{"compound": "MgY2", "space_group": "Cmcm", "system": "(001) surface, 13.5 Å film", "method": "DFT-LDA", "work function [eV]": 3.56}
{"compound": "TiPd2", "space_group": "I4/mmm", "system": "(001) surface, 12.9 Å film", "method": "optB88-vdW", "work function [eV]": 4.62}
{"compound": "orthorhombic ZrNiGe", "space_group": "Pnma", "system": "(001) slab, 7.3 Å thin film", "method": "DFT (PBEsol)", "work function [eV]": 3.61}
{"compound": "Mg2Pd2Ga3", "system": "(001) surface slab, ~12 Å thick, indexed on the ordered crystal's axes, outermost Ga replaced by Al", "method": "DFT-LDA", "work function [eV]": 3.82}
{"compound": "PdNi6", "space_group": "R-3m", "system": "(11-20) surface, 5.0 Å film", "method": "DFT-LDA", "work function [eV]": 4.69}
{"compound": "tetragonal Ti5Ru4Rh", "space_group": "P4/mmm", "system": "(110) slab, 6.5 Å thin film", "method": "HSE12", "work function [eV]": 4.59}
{"compound": "orthorhombic OsGa2", "space_group": "Fddd", "system": "(001) slab, 8.7 Å thin film", "method": "BLYP", "work function [eV]": 4.02}
{"compound": "Nb3Mo2Ru", "system": "(010) surface slab, approx. thickness: 14 Å, orientation: {110} (parent cubic basis)", "method": "rev-vdW-DF2", "work function [eV]": 4.64}